First-principles data

the reaction C6H6* → CHCHCHCHCHCH* on Pt(111) by optB88-vdW//rev-vdW-DF2 (remark: not checked against measurements) → reaction energy at infinite separation of the adsorbed species 1.06 eV
Ge dangling bond with two Ge and one Si back-bond near the SiO<sub>2</sub>/Si<sub>0.25</sub>Ge<sub>0.75</sub>(001) interface, the Si<sub>0.25</sub>Ge<sub>0.75</sub> relaxed, 0.5 Å into the Si0.25Ge0.75 from interface 2, total charge 0, reaction: Ge-H + H′2 → Ge-H′ + HH′ by r2SCAN+rVV10 (remark: one path at one site in one model; the same calculation in HSE06 missed its lab check) → initial-state energy relative to the isolated neutral passivated site and gas-phase H<sub>2</sub> -0.09 eV, energy at the top of the reaction barrier, taking the isolated uncharged passivated site plus H<sub>2</sub> in vacuum as zero 2.81 eV, final-state energy minus the summed energies of the separate neutral passivated site and gas-phase H<sub>2</sub> molecule 0.57 eV
gas-phase abstraction Ru(Me-amd)2(CO)2 + OH → Ru(CH3NC(CH2)NCH3)(Me-amd)(CO)2 + H2O, Me-amd: N,N'-dimethylacetamidinate by transition-state theory with Eckart tunneling on PW6B95-D3(BJ)//ωB97X-D3(BJ) (remark: not checked against measurements) → common logarithm of the high-pressure limiting rate coefficient in cm³ molecule⁻¹ s⁻¹ at 100 °C -12.1, common logarithm of the high-pressure limiting rate coefficient in cm³ molecule⁻¹ s⁻¹ at 200 °C -12.3, common logarithm of the high-pressure limiting rate coefficient in cm³ molecule⁻¹ s⁻¹ at 300 °C -12.4, common logarithm of the high-pressure limiting rate coefficient in cm³ molecule⁻¹ s⁻¹ at 400 °C -12.4
bare m-ZrO<sub>2</sub>(-111) surface, C atom (bonded to 3 H and C; one of 2 alike) of intact adsorbed ZnEt2, coverage 0.75 per nm² by PBEsol ΔSCF on r2SCAN+rVV10 geometries (remark: not checked against measurements) → C 1s core-level shift (CLS) relative to C bonded to 3 H and C in gas-phase ZnEt2 -0.73 eV